Within harmonic transition-state theory on rev-vdW-DF2, the reaction Al(C2H5)2* + RuF5* → Al(C2H5)2F* + RuF4* on Al/Ru-terminated RuAl(110) (remark: this method missed its lab check on barriers; no saddle was found on the path; further bonds break past the saddle) is found to have a log10 of the reverse rate coefficient in s⁻¹ per surface site at 300 °C, for unit coverages of the reacting species of -0.2. Within r2SCAN+rVV10, the band of the umbrella of CH3 bonded to Si (2 modes per cell) at the reacting site after the step SiMe3* → SiMe2* + Me* (earlier: SiMe3(NMe2) dissociates at its bond to NMe2) on uncovered (0001) face of ruthenium (computational cell 1.0 nm² in area) (remark: such values missed their lab check in r2SCAN+rVV10; the product may have lower forms) is found to have a minimum harmonic wavenumber among the band's modes of 1232 cm^-1 and a harmonic vibrational frequency of the band's highest mode of 1262 cm^-1. V_O near the Si$_{4}$O$_{5}$N$_{2}$/Si(001) interface (at a depth of 0.6 Å in amorphous Si$_{4}$O$_{5}$N$_{2}$ from interface 1) was studied in r²SCAN (remark: one site in one model; one charge is only metastable; the same calculation in HSE06 missed its lab check), where its E(+2/+1) − E$_{V}$, with E$_{V}$ of Si equals -0.43 eV, its E(+2/0) − E$_{V}$, with E$_{V}$ of Si equals -0.63 eV, its E(+1/0) − E$_{V}$, with E$_{V}$ of Si equals -0.83 eV, its E(0/-1) − E$_{V}$, with E$_{V}$ of Si equals 1.30 eV and its E(-1/-2) − E$_{V}$, with E$_{V}$ of Si equals 1.60 eV. Within r²SCAN, an O atom (bonded to 1 In and 2 Zn; 2.97 Å from the defect) at an O vacancy (charge 0; the missing O was bonded to 2 In and 1 Ga; nearest metals In at 1.3 Å, In at 1.9 Å, Ga at 2.6 Å, Zn at 3.1 Å and In at 3.9 Å) in amorphous mixed oxide of indium, gallium and zinc in the atomic proportions 4:1:1 (remark: not checked against measurements; a learned potential made the glass; with the core hole its sign may differ) is found to have an initial-state O 1s core-level binding energy shift relative to the O average in the defect-free film of -0.41 eV and an O 1s BE shift (initial state only, same atom, defective minus pristine) of -0.02 eV. Within PBEsol ΔSCF on r2SCAN+rVV10 geometries, a surface O atom (bonded to 3 La, and to Ti of the adsorbate; 1.0 Å below the adsorbate-free surface's top heavy atom) beside the adsorbed product of the step O-H* + TiCl4 → O-TiCl3* + HCl on hydroxylated hexagonal La$_{2}$O$_{3}$(0001) surface at a coverage of 10.0 OH nm⁻² (areal coverage of 0.83 per square nanometer) (remark: its lab check passed, but had no case like this; one of several forms of this termination; the surface is metastable, as it has a lower form; the product may have lower forms; a little less sure, as it converged slowly) is found to have an O 1s core ionization energy (relative to the vacuum level of the surface with no adsorbate, calibrated using one experimental peak) of 533.66 eV. Within G0W0@ωB97X-D3(BJ)//ωB97X-D3(BJ), gaseous NiF(OH) (name: fluoro(hydroxo)nickel) (remark: not checked against measurements) is found to have an E$_{B}$ of occupied level 13 (numbered from the HOMO, degenerate levels grouped) of 17.9 eV, an E$_{B}$ of occupied level 14 (numbered from the HOMO, degenerate levels grouped) of 18.2 eV, an E$_{B}$ of occupied level 15 (numbered from the HOMO, degenerate levels grouped) of 30.9 eV and an E$_{B}$ of occupied level 16 (numbered from the HOMO, degenerate levels grouped) of 35.1 eV. the post-reaction complex of the gas-phase ligand exchange PtCl₂(CO)₂ + Al(N(CH₃)₂)3 → Pt(N(CH₃)₂)Cl(CO)₂ + Al(N(CH₃)₂)2Cl (in the singlet electronic state) was studied in ωB97M-V//ωB97X-D3(BJ) (remark: not checked against measurements), where its enthalpy at 298 K with respect to the infinitely separated reactants equals -155.2 kJ/mol. Within r2SCAN ΔSCF, an O atom (neighbours Ga at 1.85 Å (which has 4 O), Ga at 2.00 Å (4 O), In at 2.21 Å (6 O), In at 2.32 Å (5 O); 3.21 Å from the defect) at interstitial H (charge -1; as H on metal; nearest metals In at 1.8 Å, In at 1.9 Å, Ga at 2.9 Å, Ga at 3.0 Å and Ga at 3.1 Å) in amorphous mixed oxide of indium, gallium and zinc in the atomic proportions 3:2:1 (remark: not checked against measurements; a learned potential made the glass; usually not the lowest form at this charge; includes a lasting rearrangement of the glass; without the cell's charged background, about 0.2 eV higher per unit of positive charge) is found to have an O 1s BE shift vs. mean O BE of the defect-free film of 0.43 eV. An In atom (bonded to 6 O at 2.08 to 2.32 Å) (the 2nd highest in coupling of 3 such) in amorphous In-Ga-Zn oxide (In:Ga:Zn = 3:1:1) (defect-free, quenched sample 5) was studied in r2SCAN with semicore states (remark: such values missed their lab check, which had only other elements; a learned potential made the glass), where its ¹¹⁵In C_Q equals -222 MHz. *HCHO → *HCO + *H on Mo(110) predosed with fluorine to 10.7 atoms nm⁻² (slab area 1.12 × 10⁻¹⁴ cm² per cell) was studied in optB88-vdW//rev-vdW-DF2 (remark: the same calculation in rev-vdW-DF2 missed its lab check on clean surfaces' barriers; the layer has a lower arrangement that the search missed; the layer rearranges into a higher form than its reference, and a lower one may exist; any barrier to entering the layer is left out), where its energy of the activated complex relative to the reactant in the gas phase equals -1.49 eV. an Rh atom dissolved interstitially in amorphous Si$_{2}$N$_{2}$O (most stable site in each amorphous cell, cell-averaged) was studied in PBEsol on r2SCAN geometries (remark: not checked against measurements; a learned potential made the glass; the guest binds to a flaw of the glass in some cells; inside a band), where its (3+/2+) triple donor level above the valence band equals -0.83 eV. Within optB88-vdW//rev-vdW-DF2, the reaction Cu(dmap)2* → Cu(CH3N(CH3)CH2CH(CH2)O)(dmap)* + H* on Al-terminated θ-CuAl2(001) precovered with 21.9 Cu per nm² (1.83 nm² cell, dmap: 1-dimethylamino-2-propoxide) (remark: the same calculation in rev-vdW-DF2 missed its lab check on clean surfaces' barriers; the layer has a lower arrangement that the search missed; the surface itself rearranges; the layer is metastable; the clean surface was searched harder than the layer) is found to have a transition-state destabilisation relative to the clean surface, both energies referenced to the gas (positive = less stable) of 0.64 eV.